AlH(CH3)2Cl* + Ti(CH3)Cl2* → Al(CH3)2Cl* + TiH(CH3)Cl2* step on the (110) surface of Al3Ti with Al termination; RPBE//rev-vdW-DF2 (remark: this method puts whole depositions too far uphill; an adsorbate has partly split); reaction energy (each species adsorbed separately): -0.26 eV
Ru(PF3)2* → Ru(PF3)* + PF3* on Al-terminated RuAl(100); rev-vdW-DF2 (remark: this method puts whole depositions too far uphill; an adsorbate has partly split); reaction energy (each species adsorbed separately): 0.46 eV
clean (110) surface of molybdenum, reaction AlMe2(OiPr) → AlMe2* + OiPr* (AlMe2(OiPr) = isopropoxodimethylaluminium), A = 1.12 nm² per cell; rev-vdW-DF2//r2SCAN+rVV10 (remark: not checked against measurements; other bonds change too); reaction energy (from the separated reactants to the adsorbed products): -2.49 eV
dissociation step *CF3C(O)O → *CF3 + *CO2 on the (111) facet of Rh; RPBE//rev-vdW-DF2 (remark: not checked against measurements); reaction energy (each species adsorbed separately): -0.07 eV
amorphous Si3N4 with 4.3 NH2 and 4.3 NH per nm², reaction toluidine → C7H8N* + H* (by N-H scission, opening one of the surface's Si-N bonds; toluidine = p-toluidine), 1.16 nm² cell; optB88-vdW//r2SCAN+rVV10 (remark: not checked against measurements; its edge-sharing tetrahedra may be unusually reactive; one patch of a glass that a learned potential made; the slab has a lower form); reaction energy (from the separated reactants to the adsorbed products): -1.29 eV
clean (110) surface of tungsten, reaction HfCl4 → HfCl3* + Cl* at a full inhibitor layer of 1-hexyne (bound by BuCCH → C6H9* + ½ H2; 5.4 per nm²), A = 1.48 nm² per cell; optB88-vdW//r2SCAN+rVV10 (remark: not checked against measurements; other bonds change too; the inhibitors move aside, over an unknown barrier); reaction energy (from the separated reactants to the adsorbed products): 1.43 eV
elementary step Si3H8(ads) + Cl(ads) → SiH3SiH2SiH2(ads) + HCl(ads) on tetragonal WSi2(112) with Si termination; rev-vdW-DF2 (remark: not checked against measurements); reaction energy (each species adsorbed separately): 0.59 eV
ring-opening step cyclo[CCCHCHCHCH]* -> CCHCHCHCHC* on the Ru(10-11) surface; optB88-vdW//rev-vdW-DF2 (remark: not checked against measurements); reaction energy (each species adsorbed separately): -0.43 eV
the reaction CH3CCHC(CH2)O* → CH3CCHCCH2* + O* on Co/Si-terminated CoSi(100); r2SCAN+rVV10//rev-vdW-DF2 (remark: not checked against measurements; the slab's lower magnetic state isn't used); reaction energy (each species adsorbed separately): -0.64 eV
a-SiO2 (4.1 OH/nm²), reaction [C4H7O2]* + HfCl4 → Cl* + [C4H7O2]HfCl3 at a full inhibitor layer of butanoic acid (bound by nPrCOOH + OH* → C4H7O2* + H2O; 3.4 per nm²), less one molecule per cell,, A = 1.45 nm² per cell; rev-vdW-DF2//r2SCAN+rVV10 (remark: not checked against measurements; one patch of a glass that a learned potential made; the separated products may be too high; the slab has a lower form); reaction energy (from the separated reactants to the separated products): 0.54 eV
the reaction C2H6* → 2 CH3* on Si/Ti-terminated Ti5Si3(0001); RPBE//rev-vdW-DF2 (remark: not checked against measurements; the program warned about an electronic state; its magnetic state may differ from rev-vdW-DF2's); reaction energy (each species adsorbed separately): -1.21 eV
clean (111) surface of platinum, reaction Hf(NMe2)4 → Hf(NMe2)3* + NMe2* (Hf(NMe2)4 = tetrakis(dimethylamido)hafnium) at a full inhibitor layer of 3-hexyne (bound by hexyne → C6H9* + ½ H2; 3.0 per nm²), less one molecule per cell,, A = 1.67 nm² per cell; optB88-vdW//r2SCAN+rVV10 (remark: not checked against measurements); reaction energy (from the separated reactants to the adsorbed products): 0.44 eV